Calculated properties

1. Ta4Nb2C3 in P3m1, trigonal, neutral B at an interstitial site (B_i), 36-atom supercell, elemental reference states: PET-OMAD-S (machine-learned potential) ΔEf -0.45 eV
2. CaLa3Fe4O12 in Pm, monoclinic: PBEsol+DMFT maximum dynamically screened moment of a d shell in the paramagnetic state 4.415 μB, highest instantaneous on-site magnetic moment of the d electrons 4.482 μB
3. KNiAu3C6N6 in P312, trigonal, substitutional Ge impurity at the C site (Ge_C), 1 in every 12 substituted: PBEsol+DMFT maximum dynamically screened moment of a d shell in the paramagnetic state 1.800 μB, highest instantaneous on-site magnetic moment of the d electrons 1.872 μB
4. fluorite-type AuGa2(111) surface, 7.0 Å thick film: DFT (LDA) electron work function 4.40 eV
5. Au2Sn in I4/mmm, tetragonal: DFT-r2SCAN cell volume per atom 20.1 Å^3/atom
6. Cu3TeS3F in R3m, rhombohedral, substitutional Se impurity at the Te site (Se_Te), 1 in every 4 substituted: DFT-r2SCAN unit-cell parameter a 7.142 Å, lattice constant c 9.937 Å, doped-site bond distance d_avg, averaged over the 3 nearest neighbours 2.266 Å, relative change in mean atomic volume -1.041 %
7. Co3Ni2ZnSi9 in C2/c, monoclinic, long dopant–dopant distance: DFT-HSE06 electronic DOS in a window of about ±0.4 eV centered on the Fermi energy 0.231 states/eV per atom
8. ordered In0.5Ga0.5Se in Pmm2, orthorhombic, substitutional Pb impurity at the Ga site (Pb_Ga) (site 2 of 2), 1 in every 8 substituted: DSH calculated largest energy gap near the Fermi level 0.472 eV, calculated highest occupied to lowest unoccupied eigenvalue gap 0.000 eV